crystal; method; remark; result
crystalline HfZrC2 gate on a-Al2O3, interfacial oxygen 4.5 nm⁻²; r2SCAN; "a learned potential made the glass; this method failed its lab check"; gate electrode EWF 3.959 eV
W3V gate on a-SiO2; r2SCAN; a learned potential made the glass; "gate electrode EWF 4.046 eV; Φ_m of the separated electrode 4.192 eV"
crystalline NbN gate on a-HfO2, interfacial oxygen 7 nm⁻²; r2SCAN; "a learned potential made the glass; this method failed its lab check"; gate electrode EWF 5.186 eV
crystalline Ta3Ag gate on a-ZrO2; r2SCAN; "a learned potential made the glass; this method failed its lab check"; gate electrode EWF 3.613 eV
largely disordered Al3Ir gate on a-HfO2, interfacial oxygen 7 nm⁻²; r2SCAN; "a learned potential made the glass; this method failed its lab check"; gate electrode EWF 3.517 eV
crystalline HfWN2 gate on a-Al2O3, interfacial oxygen 7 nm⁻²; r2SCAN; "a learned potential made the glass; this method failed its lab check"; gate electrode EWF 5.445 eV
crystalline Re3Ti gate on a-ZrO2, interfacial oxygen 4.5 nm⁻²; r2SCAN; "a learned potential made the glass; this method failed its lab check"; gate electrode EWF 4.022 eV
largely disordered Pt3La on amorphous ZrO2 with 4.5 O/nm² between them; r2SCAN; "a learned potential made the glass; this method failed its lab check"; gate electrode EWF 4.651 eV
largely disordered LuW gate on a-HfO2, interfacial oxygen 7 nm⁻²; r2SCAN; "a learned potential made the glass; this method failed its lab check"; gate electrode EWF 3.369 eV
largely disordered Ca gate on a-Al2O3; r2SCAN; "a learned potential made the glass; this method failed its lab check"; gate electrode EWF 3.105 eV
crystalline Hf3Ta on amorphous ZrO2 with 2 O/nm² between them; r2SCAN; "a learned potential made the glass; this method failed its lab check"; gate electrode EWF 3.583 eV
crystalline IrW on amorphous Al2O3; r2SCAN; "a learned potential made the glass; this method failed its lab check"; gate electrode EWF 4.970 eV
crystalline ScTiN2 gate on a-ZrO2; r2SCAN; "a learned potential made the glass; this method failed its lab check"; gate electrode EWF 3.809 eV
Ca3W gate on a-ZrO2; r2SCAN; "a learned potential made the glass; this method failed a lab check: effective work function on HfO₂"; gate electrode EWF 3.527 eV
MnRe gate on a-ZrO2; r2SCAN; "a learned potential made the glass; this method failed a lab check: effective work function on HfO₂"; gate electrode EWF 4.224 eV
largely disordered Lu3W gate on a-ZrO2; r2SCAN; "a learned potential made the glass; this method failed its lab check"; gate electrode EWF 3.449 eV